DFT results

At the HSE06 hybrid DFT level, nitrogen on oxygen's site in a stack of monoclinic ZrO2(010) sandwiched between TiN(001) electrodes with 5.5 more oxygen atoms per nm² (7.3 angstrom from the electrode's outer atomic plane at interface no. 1, inside monoclinic ZrO2, bonding partners 3 Zr, 9.2×10¹³ per square centimetre) (remark: one site in one model) shows a charge state q(EF = EF,electrode) of -1 e, a defect-to-electrode electron transfer (Bader charge analysis) of -0.38, a length of the shortest bond formed by the N atom, with Zr of 1.98 Å and a net atomic charge of N from Bader analysis of -1.64 e. At the LAK level, Cl on O's site in a stack of amorphous Al2O3 between Mo(110) electrodes (9.0 Å from the electrode's outer plane at interface 2, in the amorphous Al2O3, at a site bonded to 3 Al, 8.9×10¹³ per cm²) (remark: one site in one model; the defect moves or rebonds away from this site) shows a charge state q(EF = EF,electrode) of 1 e. According to r2SCAN meta-GGA, a vacancy on an O site in an W(110)/a-HfO2/W(110) stack enriched by 6.2 O atoms per square nanometre (site in the amorphous HfO2 film with 4 Hf bonds, 5.6 Å from the electrode's outermost plane at interface 2, 8.8×10¹³ cm⁻²) (remark: one site in one model; only metastable here) has a charge state q(EF = EF,electrode) of 0.00 e, a defect-to-electrode electron transfer (Bader charge analysis) of 0.08 and a closest Hf-Hf approach across the vacancy of 3.03 Å. At the HSE06 hybrid DFT level, interstitial H in a TiN(111)/a-HfO2/TiN(111) stack with an excess of 5.2 O per nm² (site 8.9 Å from the electrode's outer plane (interface 1, in a-HfO2), 8.6×10¹³ /cm²) (remark: one site in one model; the defect moves or rebonds away from this site; includes a false magnetism of the electrode) shows a charge state q(EF = EF,electrode) of 0.00 e, a defect-to-electrode electron transfer (Bader charge analysis) of 0.01, a length of the shortest bond formed by the H atom, with Hf of 1.95 Å and a net atomic charge of H from Bader analysis of -0.59 e. At the LAK level, a vacancy on an O site in an Ru(0001)/a-SiO2/Ru(0001) stack enriched by 1.1 O atoms per square nanometre (site in the amorphous SiO2 film with 2 Si bonds, 6.0 Å from the electrode's outermost plane at interface 1, 10.5×10¹³ cm⁻²) (remark: one site in one model) shows a charge state q(EF = EF,electrode) of 0.00 e. At the LAK level, an O vacancy in a stack of monoclinic HfO2(010) between Pt(111) electrodes (6.3 Å from the electrode's outer plane at interface 2, in the monoclinic HfO2, at a site bonded to 3 Hf, 9.4×10¹³ per cm²) (remark: one site in one model; includes a false magnetism of the electrode) shows a charge state q(EF = EF,electrode) of 2 e and a defect-to-electrode electron transfer (Bader charge analysis) of 0.94. According to r2SCAN meta-GGA, an O vacancy in a stack of amorphous Ta2O5 between TiN(001) electrodes with 5.2 more O per nm² (8.6 Å from the electrode's outer plane at interface 1, in the amorphous Ta2O5, at a site bonded to 3 Ta, 8.6×10¹³ per cm²) (remark: one site in one model) has a charge state q(EF = EF,electrode) of 2 e, a defect-to-electrode electron transfer (Bader charge analysis) of 0.64 and a closest Ta-Ta approach across the vacancy of 3.72 Å. According to LAK, one La atom replacing Hf in the TiN(111)/o-Hf0.5Zr0.5O2/TiN(111) structure with 5.6 added O per nm² (interface 1, orthorhombic Hf0.5Zr0.5O2 side, 7.7 Å from the electrode's outermost atomic plane, site with 7 bonds to O, sheet density 6.3×10¹³ cm⁻²) (remark: one site in one model; the oxide holds a little charge at the Fermi level) has a charge state q(EF = EF,electrode) of -2 e. According to HSE06 hybrid DFT, an O vacancy in a stack of amorphous HfO2 and amorphous SiO2 between TiN(001) electrodes with 1.7 more O per nm² (9.0 Å from the electrode's outer plane at interface 2 (with the amorphous SiO2) and 1.8 Å from the boundary between the oxides, in the amorphous SiO2, at a site bonded to 2 Si, 8.6×10¹³ per cm²) (remark: one site in one model; only metastable here) has a charge state q(EF = EF,electrode) of 0.00 e, a defect-to-electrode electron transfer (Bader charge analysis) of 0.00 and a closest Si-Si approach across the vacancy of 2.43 Å. According to LAK, substitutional N on the O site in a Mo(110)/monoclinic HfO2(010)/Mo(110) stack with 5.6 excess O atoms per nm² (7.3 angstrom from the electrode's outer atomic plane at interface no. 1, inside monoclinic HfO2, bonding partners 3 Hf, 9.4×10¹³ per square centimetre) (remark: one site in one model) has a charge state q(EF = EF,electrode) of -1 e, a defect-to-electrode electron transfer (Bader charge analysis) of -0.40 and a net atomic charge of N from Bader analysis of -1.72 e. According to HSE06 hybrid DFT, H substituting for O in a stack of amorphous SiO2 sandwiched between Mo(110) electrodes, with 1.8 nm⁻² of excess O (site in the amorphous SiO2 film with 2 Si bonds, 9.2 Å from the electrode's outermost plane at interface 1, 8.9×10¹³ cm⁻²) (remark: one site in one model) has a charge state q(EF = EF,electrode) of 0.00 e, a defect-to-electrode electron transfer (Bader charge analysis) of -0.01, a length of the shortest bond formed by the H atom, with Si of 1.45 Å and a net atomic charge of H from Bader analysis of -0.68 e. According to r2SCAN meta-GGA, interstitial hydrogen in a monoclinic HfO2(001) stack between Ti3AlC(001) electrodes (interface 1, 8.5 Å between the defect and the outermost electrode plane, in m-phase HfO2, 7.5·10¹³ cm⁻²) (remark: one site in one model) has a charge state q(EF = EF,electrode) of -1 e, a defect-to-electrode electron transfer (Bader charge analysis) of -0.17, a net atomic charge of H from Bader analysis of -0.53 e and a length of the shortest bond formed by the H atom, with Hf of 1.94 Å. At the HSE06 hybrid DFT level, V_O in TiN(001)/a-Al2O3/TiN(001) with 5.2 additional O/nm² (site in the amorphous Al2O3 film with 4 Al bonds, 7.7 Å from the electrode's outermost plane at interface 2, 8.6×10¹³ cm⁻²) (remark: one site in one model; only metastable here) shows a charge state q(EF = EF,electrode) of 2 e, a defect-to-electrode electron transfer (Bader charge analysis) of 0.73 and a closest Al-Al approach across the vacancy of 2.89 Å. According to HSE06 hybrid DFT, V_O in TiN(001)/a-SiO2/TiN(001) with 1.7 additional O/nm² (site in the amorphous SiO2 film with 2 Si bonds, 8.5 Å from the electrode's outermost plane at interface 1, 8.6×10¹³ cm⁻²) (remark: one site in one model) has a charge state q(EF = EF,electrode) of 0.00 e, a defect-to-electrode electron transfer (Bader charge analysis) of -0.01 and a closest Si-Si approach across the vacancy of 2.39 Å. According to LAK, F substituting for O in a stack of amorphous Al2O3 sandwiched between W(110) electrodes, with 6.2 nm⁻² of excess O (site in the amorphous Al2O3 film with 3 Al bonds, 8.6 Å from the electrode's outermost plane at interface 1, 8.8×10¹³ cm⁻²) (remark: one site in one model) has a charge state q(EF = EF,electrode) of 1 e. According to r2SCAN meta-GGA, V_O in TaN(001)/a-HfO2/TaN(001) with 4.8 additional O/nm² (site in the amorphous HfO2 film with 3 Hf bonds, 6.1 Å from the electrode's outermost plane at interface 2, 8.0×10¹³ cm⁻²) (remark: one site in one model) has a charge state q(EF = EF,electrode) of 2 e, a defect-to-electrode electron transfer (Bader charge analysis) of 0.98 and a closest Hf-Hf approach across the vacancy of 3.37 Å. According to LAK, an O vacancy in a stack of amorphous SiO2 between TaN(001) electrodes with 4.0 more O per nm² (7.6 Å from the electrode's outer plane at interface 1, in the amorphous SiO2, at a site bonded to 2 Si, 8.0×10¹³ per cm²) (remark: one site in one model) has a charge state q(EF = EF,electrode) of 0.00 e and a defect-to-electrode electron transfer (Bader charge analysis) of 0.01. At the LAK level, interstitial O in a stack of amorphous HfO2 between Ru(0001) electrodes (7.5 Å from the electrode's outer plane at interface 1, in the amorphous HfO2, 10.5×10¹³ per cm²) (remark: one site in one model; includes another atom's leaving its site) shows a charge state q(EF = EF,electrode) of -2 e, a defect-to-electrode electron transfer (Bader charge analysis) of -0.86 and a net atomic charge of O from Bader analysis of -1.35 e. According to LAK, the O interstitial in an o-phase Hf0.5Zr0.5O2 MIM capacitor (W(001) electrodes) (6.6 Å from the electrode's outer plane at interface 1, in the orthorhombic Hf0.5Zr0.5O2, 7.5×10¹³ per cm²) (remark: one site in one model; the defect moves or rebonds away from this site) has a charge state q(EF = EF,electrode) of -2 e, a defect-to-electrode electron transfer (Bader charge analysis) of -0.87 and a net atomic charge of O from Bader analysis of -1.38 e. At the r2SCAN meta-GGA level, an O vacancy in a stack of amorphous Al2O3 between Ru(0001) electrodes (9.4 Å from the electrode's outer plane at interface 1, in the amorphous Al2O3, at a site bonded to 4 Al, 10.5×10¹³ per cm²) (remark: one site in one model) shows a charge state q(EF = EF,electrode) of 2 e, a defect-to-electrode electron transfer (Bader charge analysis) of 1.01 and a closest Al-Al approach across the vacancy of 2.92 Å.